Computed values

Crystal	System	Theory	Remark	Relative contribution of O orbitals to the VB edge	Fractional contribution of zirconium to the conduction band edge	Fractional contribution of oxygen to the conduction band edge	Fractional contribution of strontium to the conduction band edge
(111) superlattice composed of the perovskites SrZrO3 and BaZrO3	2 + 2 cation planes per period, cell relaxed to zero stress, P-1	r²SCAN+rVV10	not checked against measurements	0.97	0.86	0.06	0.05